Task: estimate the r²SCAN+rVV10 result for FeVSe₂ in No. 115.
Answer: absorptive part ε_2 of the interband dielectric function averaged from 800 to 2500 nm 7.1

Q: What does r²SCAN give for Hf₄In₅Ga₂ in No. 10?
A: The absorptive part ε_2 of the interband dielectric function averaged from 800 to 2500 nm is 35.

Task: estimate the r²SCAN result for Zr₆ZnTe₂ in No. 189.
Answer: absorptive part ε_2 of the interband dielectric function averaged from 800 to 2500 nm 43

Q: What does r²SCAN give for Nb₄Cr₃Ru in No. 47?
A: The absorptive part ε_2 of the interband dielectric function averaged from 800 to 2500 nm is 32.

Task: estimate the r²SCAN+rVV10 result for Ba2Bi in I4/mmm.
Answer: absorptive part ε_2 of the interband dielectric function averaged from 800 to 2500 nm 4.6

Task: estimate the r²SCAN result for Pd₂Pt₈Zn in No. 12.
Answer: absorptive part ε_2 of the interband dielectric function averaged from 800 to 2500 nm 88

Q: What does r²SCAN give for HfVCAs in No. 164?
A: The absorptive part ε_2 of the interband dielectric function averaged from 800 to 2500 nm is 41.

Task: estimate the r²SCAN+rVV10 result for CaBiAuSe3 in P21/m.
Answer: absorptive part ε_2 of the interband dielectric function averaged from 800 to 2500 nm 8.2

Q: What does r²SCAN give for Y₆SiP₂Se₃ in No. 12?
A: The absorptive part ε_2 of the interband dielectric function averaged from 800 to 2500 nm is 1.9.

Q: What does r²SCAN give for ScZrPdIn in P4mm?
A: The absorptive part ε_2 of the interband dielectric function averaged from 800 to 2500 nm is 32.

Q: What does r²SCAN give for Au₆InAl in No. 12?
A: The absorptive part ε_2 of the interband dielectric function averaged from 800 to 2500 nm is 38.

Task: estimate the r²SCAN result for Sc2GaSi in Amm2.
Answer: absorptive part ε_2 of the interband dielectric function averaged from 800 to 2500 nm 21

Q: What does r²SCAN give for Ba4Pd3Ge in Pmm2?
A: The absorptive part ε_2 of the interband dielectric function averaged from 800 to 2500 nm is 16.

Q: What does r²SCAN give for LaEuRu₄Si₄ in No. 123?
A: The absorptive part ε_2 of the interband dielectric function averaged from 800 to 2500 nm is 22.

Task: estimate the r²SCAN result for SrCa3Au in Pm-3m.
Answer: absorptive part ε_2 of the interband dielectric function averaged from 800 to 2500 nm 26

Task: estimate the r²SCAN result for Rh₄Sn₃P in No. 6.
Answer: absorptive part ε_2 of the interband dielectric function averaged from 800 to 2500 nm 20

Q: What does r²SCAN give for Sc₂Pt₂Zn in No. 71?
A: The absorptive part ε_2 of the interband dielectric function averaged from 800 to 2500 nm is 28.

Q: What does r²SCAN+rVV10 give for Sr2CaIn2Bi4 in C2/m?
A: The absorptive part ε_2 of the interband dielectric function averaged from 800 to 2500 nm is 9.8.

Q: What does r²SCAN give for Nb₂MnRu in No. 123?
A: The absorptive part ε_2 of the interband dielectric function averaged from 800 to 2500 nm is 41.

Task: estimate the r²SCAN result for Ti2MnB2 in P4/mbm.
Answer: absorptive part ε_2 of the interband dielectric function averaged from 800 to 2500 nm 30

Task: estimate the r²SCAN result for NbFe₆Ge₆ in No. 191.
Answer: absorptive part ε_2 of the interband dielectric function averaged from 800 to 2500 nm 34

Task: estimate the r²SCAN result for CaV₂Ru₃ in No. 123.
Answer: absorptive part ε_2 of the interband dielectric function averaged from 800 to 2500 nm 46

Task: estimate the r²SCAN result for Ti₂NbZnN in No. 123.
Answer: absorptive part ε_2 of the interband dielectric function averaged from 800 to 2500 nm 35

Task: estimate the r²SCAN+rVV10 result for Pt₃Rh₂Se₁₀ in No. 164.
Answer: absorptive part ε_2 of the interband dielectric function averaged from 800 to 2500 nm 30